DFT results

| compound | symmetry | case | method | substitutional energy [eV] |
|---|---|---|---|---|
| Sc2Rh5CuB2 | P4/mbm | C substituting for B, 1 in 8 | GGA-PBEsol | 1.7 |